First-principles data

Al5W (space group P6322), (10-10)-oriented surface, 8.5 Å film; r2SCAN; workfunction 4.22 eV
alpha-GeTe (space group R3m), (11-20) surface, 4.2 Å film; revPBE+SOC; E_vac − E_VBM 4.23 eV
AlGaInP3 (space group Imm2), (010)-oriented surface, 7.9 Å film; PBE+D3(BJ) (remark: doubtful: it includes the strain energy of another functional's geometry); specific surface energy 0.97 J m-2
Y2GeSiO7 (space group Cm); PBEsol; bulk modulus B 134 GPa